When the reaction C5H10F3OSi* + H* → C5H11F3OSi at a full inhibitor layer of (dimethylamino)dimethyl(3,3,3-trifluoropropyl)silane (bound by SiMe2(C2H4CF3)(NMe2) + H* → SiC5H10F3* + C2H7N; 1.7 per nm²) on amorphous HfO2 with 6.7 OH per 100 Å² of surface (1.19 nm² surface unit cell) is calculated with r²SCAN+rVV10 (remark: this method missed its lab check on layers' densities and losses; one patch of a glass that a learned potential made), the energy barrier is 0.81 eV, the reaction energy before product desorption is 0.76 eV, the reaction energy to the separated products is 2.44 eV and the E_des of the gaseous product is 1.68 eV.